{"formula": "Mg5La6Ag", "sg": "Cmmm", "case": "(010) surface, 16.5 Å film", "xc": "DFT (PBEsol)", "density of states within about 0.2 eV of the Fermi level [states/eV per atom]": 1.208}
{"formula": "tetragonal PdAg8(100) slab", "sg": "I4/mmm", "case": "8.6 Å thin film", "xc": "HISS", "density of states within about 0.2 eV of the Fermi level [states/eV per atom]": 0.264}
{"formula": "tetragonal CaY5Ru4", "sg": "P4/mmm", "xc": "DFT (PBEsol)", "density of states within about 0.2 eV of the Fermi level [states/eV per atom]": 0.622, "shear modulus (Hill average) [GPa]": 33.98, "Young's modulus (Hill average) [GPa]": 88.19, "elastic constant C11 [GPa]": 170.5, "elastic constant C12 [GPa]": 40.06, "elastic constant C13 [GPa]": 38.98}
{"formula": "Fe3Ir8", "case": "(100) surface slab, approx. thickness: 8 Å, orientation: {510} (parent cubic basis)", "xc": "HSE06 hybrid DFT", "density of states within about 0.2 eV of the Fermi level [states/eV per atom]": 0.525, "spin polarisation near the Fermi level [%]": -1.58, "largest spin moment on one atom [μB]": 3.605}
{"formula": "CaCo2As2", "sg": "I4/mmm", "case": "(101) surface, 7.4 Å film", "xc": "DFT (PBEsol)", "density of states within about 0.2 eV of the Fermi level [states/eV per atom]": 0.595, "largest spin moment on one atom [μB]": 0.000}
{"formula": "cubic YbAl3", "sg": "Pm-3m", "xc": "r2SCAN meta-GGA", "remark": "doubtful", "density of states within about 0.2 eV of the Fermi level [states/eV per atom]": 0.678, "mean Fermi velocity [10⁵ m/s]": 3.618}
{"formula": "Fe3Pt2Ni", "sg": "C2/m", "case": "(010) surface, 7.9 Å film", "xc": "HSE12s", "density of states within about 0.2 eV of the Fermi level [states/eV per atom]": 0.265, "spin polarisation near the Fermi level [%]": -0.78, "largest spin moment on one atom [μB]": 3.579}
{"formula": "tetragonal TaNiAl2(110) slab", "sg": "P4/mmm", "case": "10.0 Å thin film", "xc": "DFT (PBEsol)", "density of states within about 0.2 eV of the Fermi level [states/eV per atom]": 0.481}
{"formula": "tetragonal CaSc4Zn5(110) slab", "sg": "P4/mmm", "case": "4.7 Å thin film", "xc": "DFT (PBEsol)", "density of states within about 0.2 eV of the Fermi level [states/eV per atom]": 1.353}
{"formula": "hexagonal Sr2RuGa3(10-10) slab", "sg": "P63/mmc", "case": "5.0 Å thin film", "xc": "r2SCAN meta-GGA", "density of states within about 0.2 eV of the Fermi level [states/eV per atom]": 0.733}
{"formula": "rhombohedral CoSe", "sg": "R-3m", "case": "nanosheet, 4L", "xc": "DFT-LDA", "density of states within about 0.2 eV of the Fermi level [states/eV per atom]": 0.956}
{"formula": "Fe7Ni2", "case": "(0001) surface slab, approx. thickness: 7 Å, orientation: {111} (parent cubic basis)", "xc": "optPBE-vdW", "density of states within about 0.2 eV of the Fermi level [states/eV per atom]": 1.246, "spin polarisation near the Fermi level [%]": -60.74, "largest spin moment on one atom [μB]": 2.746}